Compound	Case	Method	Remark	log10 of the rate constant of the reverse reaction in s⁻¹ at 250 °C	log10 of the reactive sticking coefficient at 250 °C
a-Al2O3 with a surface OH coverage of 7.2 per nm²	reaction [C6H6N]* + Mo(PhEt)2 → [C6H6N]Mo(PhEt)* + PhEt (Mo(PhEt)2 = bis(ethylbenzene)molybdenum) at a full inhibitor layer of aniline (bound by aniline + OH* → C6H6N* + H2O; 4.5 per nm²), 1.11 nm² surface unit cell, gas-phase pressure of 10 Pa	transition-state theory on optB88-vdW//r2SCAN+rVV10	not checked against measurements; from a constrained structure, not a true saddle; one patch of a glass that a learned potential made; the slab has a lower form; with estimated vibrations	-7.5	-38.2